First-principles data

Calculations on TaFeCo in Imma with r2SCAN meta-GGA yield a states at Fermi level with spin-orbit coupling of 1.09 per eV per atom and a cohesive energy with spin-orbit coupling of 5.68 eV/atom. Calculations on rhombohedral AgAuF<sub>2</sub> in R-3m with r2SCAN meta-GGA yield a states at Fermi level with spin-orbit coupling of 0.17 per eV per atom. With r2SCAN meta-GGA, we obtain for tetragonal Sc<sub>2</sub>Ni<sub>3</sub>IrSn<sub>4</sub> in P-4m2 a states at Fermi level with spin-orbit coupling of 0.51 per eV per atom. Calculations on Sc2Co3Ir in P63/mmc with r2SCAN meta-GGA yield a states at Fermi level with spin-orbit coupling of 0.52 per eV per atom and a cohesive energy with spin-orbit coupling of 5.20 eV/atom. Calculations on tetragonal Ca<sub>2</sub>Rh<sub>4</sub>GeSb<sub>3</sub> in P-4m2 with r2SCAN meta-GGA yield a states at Fermi level with spin-orbit coupling of 0.46 per eV per atom. With r2SCAN+rVV10, we obtain for orthorhombic In<sub>6</sub>GaBi<sub>2</sub> in Amm2 a states at Fermi level with spin-orbit coupling of 0.44 per eV per atom. Calculations on Ni3Pt in C2/m with r2SCAN meta-GGA yield a states at Fermi level with spin-orbit coupling of 0.78 per eV per atom and a cohesive energy with spin-orbit coupling of 4.77 eV/atom. Calculations on tetragonal TaNi<sub>5</sub>Cu<sub>2</sub> in I4/mmm with r2SCAN meta-GGA yield a states at Fermi level with spin-orbit coupling of 0.49 per eV per atom and a cohesive energy with spin-orbit coupling of 4.92 eV/atom. With r2SCAN meta-GGA, we obtain for orthorhombic SrPtAs<sub>2</sub> in Cmcm a states at Fermi level with spin-orbit coupling of 0.30 per eV per atom. Calculations on orthorhombic Ni<sub>2</sub>AuAl in Pmmn with r2SCAN meta-GGA yield a states at Fermi level with spin-orbit coupling of 0.42 per eV per atom. Calculations on orthorhombic Sr<sub>2</sub>SnTeSe<sub>5</sub> in Cmc2<sub>1</sub> with r2SCAN+rVV10 yield a states at Fermi level with spin-orbit coupling of 0.11 per eV per atom. With r2SCAN+U, we obtain for monoclinic Ca<sub>2</sub>BiNiO<sub>6</sub> in P2<sub>1</sub>/m a states at Fermi level with spin-orbit coupling of 0.12 per eV per atom.